First-principles data

Calculations on LuInSb2O8 [Cm] with HSE06 yield a calculated band gap of 3.37 eV.